Computed values

(112̄0)-oriented rhombohedral ordered Mg₀.₅Zn₀.₅O surface (space group R3̄m, No. 166), 4.5 Å slab / PBEsol / conduction band minimum below the vacuum level 4.0 eV
(0001)-oriented hexagonal VSi₂ surface, 10.5 Å slab / r2SCAN (remark: doubtful) / work function φ 4.1 eV; vs expt.: VSi2 (P6222): work function = 3.2 eV (298 K)
TiSi3C4 (space group P3m1) / r²SCAN+rVV10 / directional harmonic mean hole mass ⟨1/mh*⟩⁻¹ 0.688 m_0
(010)-oriented orthorhombic CdAs surface (space group Pbca, No. 61), 11.7 Å slab / HSE06@PBE / calculated Eg (direct) 0.946 eV
monoclinic PbGeSi₄C₄Sn₂ (space group Cm, No. 8) / PET-OMAD-S (machine-learned potential) / θD from the mean sound velocity 297.0 K
orthorhombic H₂CrO₂ (space group Cmc2₁, No. 36) / r²SCAN+rVV10 (remark: not the ground state) / unit cell dimension a 3.046 angstrom / b-axis length 10.51 angstrom / lattice parameter c 5.575 angstrom / crystal density 3.199 g/cc / mean nearest-neighbor separation 1.183 angstrom / mean spacing of neighbouring layers 5.257 angstrom
Ca2CuO2Cl2 (space group I4/mmm), (100) surface, 7.7 Å film / r2SCAN / D(E) averaged from about 0.2 eV below to about 0.2 eV above EF 0.259 states/eV per atom
cubic ordered BaZr₀.₅Ti₀.₅O₃ (space group Fm3̄m, No. 225) / PBE / unit cell dimension a 8.261 angstrom
monoclinic Hf₂ZrSTe₄Se (space group Cm, No. 8) / r²SCAN+rVV10 / D(E) averaged from about 0.4 eV below to about 0.4 eV above EF 0.174 states/eV per atom
(112̄0)-oriented wurtzite GaAs surface, 10.0 Å slab / PBEsol / surface energy 0.6 J/m²; vs expt.: GaAs (zinc-blende, F-43m): surface energy = 0.86 J/m² ((110) face)
(110)-oriented tetragonal Fe₂CoAl surface (space group P4/mmm, No. 123), 5.8 Å slab / BLYP / D(E) averaged from about 0.2 eV below to about 0.2 eV above EF 1.061 states/eV per atom / degree of spin polarisation around EF -53.60 % / maximum local spin moment 2.454 Bohr magnetons
rhombohedral Ta₂VCo₆Ni₃ (space group R3m, No. 160) / PBEsol / net magnetic moment μ 0.1 μB per atom
β-InSe (space group P63/mmc), sheet, 2 layers / PET-OMat-S+D3(BJ) (machine-learned potential) / cleavage energy 0.3 J/m²
trigonal PtSeTe (space group P3m1, No. 156) / PBEsol / V/N 22 A^3/atom
h-GaTe, 2D slab, 2 ML / LDA / conduction band minimum below the vacuum level 4.2 eV
(0001)-oriented ilmenite-type CaSnO₃ surface, 15.2 Å slab / MACE-MPA-0 (machine-learned potential) / surface energy 0.9 J/m²
rhombohedral ordered Sr₀.₅Ca₀.₅Br₀.₅Cl₁.₅ (space group R3m, No. 160) / MACE-MPA-0 (machine-learned potential) / V/N 29 A^3/atom
monoclinic ordered In₀.₈Al₀.₂Sb (space group Cm, No. 8) / PBEsol / θD from the mean sound velocity 207.0 K
hcp Ni (space group P63/mmc), (0001) surface, 15.9 Å film / LDA / work function φ 5.5 eV; vs expt.: Ni (phase not stated): work function = 5.15 eV (thermionic)
Zr3WTiC5 (space group R3m) / PBE / heat of formation -0.7 eV per atom
orthorhombic TlPbI₃ (space group Cmcm, No. 63), neutral vacant I site (site 2 of 2), supercell size: 30 atoms / PBE (remark: doubtful: the moment doesn't fit the electron count, so bands are partly filled on this k-mesh) / total spin magnetic moment of the cell 0.500 Bohr magnetons / maximum local spin moment 0.054 Bohr magnetons
Y2O3 (space group Pbcn), (010) surface, 5.8 Å film / PBE / surface energy 1.3 J/m²; vs expt.: Y2O3 (cubic, Ia-3): mean surface energy = 1.66 J/m² (surface enthalpy)
(100)-oriented monoclinic ordered SnSe₀.₅Te₀.₅ surface (space group C2/m, No. 12), 21.3 Å slab / HSE06 (remark: doubtful: the step to a band edge, which was taken from another method's bands, may not hold here) / work function φ 4.0 eV
Ni2Ge (space group Pnma), (001) surface, 3.6 Å film / PBE (remark: doubtful) / D(E) averaged from about 0.2 eV below to about 0.2 eV above EF 0.671 states/eV per atom